tetragonal bismuth tungsten oxide (P42/mnm), neutral missing bismuth atom, periodic cell with 36 atoms by r2SCAN → mean outward shift of the defect site's first shell of neighbours 0.238 Å, largest shift of a host atom 0.381 Å
rhombohedral CsICl6 (R-3m), (11-20) face, film 5.0 angstroms in thickness by LDA → calculated band gap 1.58 eV
Mg2AgInS4 (Cm), neutral Mg vacancy (site 2 of 2), 32-atom cell by PBEsol (remark: doubtful: the moment doesn't fit the electron count, so bands are partly filled on this k-mesh) → net spin moment of the cell 0.739 μB, largest spin moment on one atom 0.140 μB
triclinic RuCoNi3Ag3 (P1) by PBEsol → density of states within about 0.4 eV of the Fermi level 1.167 states/eV per atom, spin polarisation near the Fermi level -47.31 %, largest spin moment on one atom 1.842 μB, energy of mixing from RuCo4Ag3 and RuNi4Ag3 in the Cm structure -2.681 meV/atom
tetragonal CaGa3Al (I4mm), zinc-for-aluminum substitution, on 1 of 9 sublattice sites by HSE06 (remark: doubtful) → density of states within about 0.4 eV of the Fermi level 0.213 states/eV per atom
cubic CaYAgCu (F-43m), neutral calcium on the yttrium site, periodic cell with 32 atoms by HSE12 → density of states within about 0.4 eV of the Fermi level 0.564 states/eV per atom
orthorhombic BaIrP (Cmce), (0 0 1) face, film 7.7 angstroms in thickness by PBEsol → surface energy 1.43 J/m²
Cu2SnCl6, palladium-for-copper substitution in a sheet, on 1 of 8 sublattice sites by r2SCAN+D3(BJ)-ATM → net spin moment of the cell 1.071 μB, largest spin moment on one atom 0.796 μB
FeCo5Al4, (110) film, about 8 Å thick by vdW-DF2 → density of states within about 0.2 eV of the Fermi level 0.670 states/eV per atom, spin polarisation near the Fermi level -9.92 %, largest spin moment on one atom 2.698 μB
orthorhombic ordered GaP0.6Sb0.4 (Imm2), (0 1 0) face, film 10.1 angstroms in thickness by PBEsol → ionization energy 4.64 eV
orthorhombic barium triselenide (Cmcm), (0 0 1) face, film 11.7 angstroms in thickness by PBEsol → ionization energy 4.54 eV
rhombohedral Ti2Ni3Cu3 (R32), neutral nickel on the titanium site, periodic cell with 32 atoms by r2SCAN → density of states within about 0.4 eV of the Fermi level 0.568 states/eV per atom
tetragonal YZrN2 (P4/mmm), (1 1 0) face, film 4.7 angstroms in thickness by TM → density of states within about 0.2 eV of the Fermi level 0.473 states/eV per atom
Sc2Cu2In (P4/mbm), (100) surface, 14.3 Å film by LDA → calculated band gap 0.00 eV
Mg3In2SnO8 (Cm), neutral O vacancy (site 2 of 8), 28-atom cell by PBEsol → calculated widest gap near the Fermi level 0.836 eV, calculated gap between filled and empty levels 0.160 eV
monoclinic Hf10VSnSb4 (C2), bismuth-for-antimony substitution, on 1 of 8 sublattice sites by rev-vdW-DF2 → density of states within about 0.4 eV of the Fermi level 0.811 states/eV per atom
rhombohedral La2Pd6Al (R-3m) by r2SCAN → volume 19.1 Å³ per atom
monoclinic LaY5As5P (Cm) by r2SCAN → density 5.424 g/cm³, mean distance to the nearest neighbour 2.893 Å, lattice constant a 7.184 Å, lattice constant b 12.44 Å, lattice constant c 7.184 Å, β of the conventional cell 109.5 °
tetragonal IrCo2Ni (P4/mmm), rhodium-for-cobalt substitution, on 1 of 16 sublattice sites by PBEsol → substitution energy 0.12 eV
W3MoS3Se5 (Pm) by r2SCAN+rVV10 → lattice constant a 5.625 Å, lattice constant b 3.252 Å, lattice constant c 12.99 Å
monoclinic PbGeI4 (C2/m) by rVV10 → calculated band gap 1.88 eV
Sr2AgGa (P4/mmm) by r2SCAN → lattice constant a 3.841 Å, lattice constant c 8.014 Å, density 4.955 g/cm³, mean distance to the nearest neighbour 3.369 Å, shortest distance between two atoms 3.363 Å
rhombohedral Ta2Cr3Fe (R-3m) by PBEsol → magnetic moment 0.23 μB per atom
In2Al2AsSb3 (Cm), neutral As-on-Al antisite (site 2 of 4), 48-atom cell by PBEsol (remark: doubtful: it relaxed to a cell whose proportions differ from the given one's by over 8%) → net spin moment of the cell 0.224 μB, largest spin moment on one atom 0.019 μB
hexagonal MnCuGa (P-62m), (10-10) face, film 8.1 angstroms in thickness by PBEsol+DMFT → largest lasting moment of a d shell in the paramagnet 3.731 μB, largest instantaneous moment of a d shell 3.832 μB
PdAuAg6 (P-6m2) by AM05 → density of states within about 0.4 eV of the Fermi level 0.282 states/eV per atom
Mg2AgGaSeS3 (Cm) by SevenNet-l3i5 (machine-learned potential) → bulk modulus 53 GPa
trigonal InAl3As2Sb2 (P3m1), (11-20) face, film 8.5 angstroms in thickness by r2SCAN → surface energy 0.46 J/m²
orthorhombic GeSeTe (Pmm2), nanosheet, number of layers: 5 by HSE06+D3(BJ) (remark: doubtful) → work function 4.64 eV
tetragonal Zr2Sn (P4/nmm), (1 0 0) face, film 10.2 angstroms in thickness by SCAN+rVV10 → work function 3.87 eV
hexagonal LaCo4Al (P-6m2), zirconium-for-lanthanum substitution, on 1 of 6 sublattice sites by HISS → density of states within about 0.4 eV of the Fermi level 0.382 states/eV per atom, spin polarisation near the Fermi level -2.67 %, net spin moment of the cell 39.25 μB, largest spin moment on one atom 1.952 μB
tetragonal Ba2S (P4/nmm), neutral barium interstitial, periodic cell with 24 atoms by r2SCAN → density of states within about 0.4 eV of the Fermi level 0.718 states/eV per atom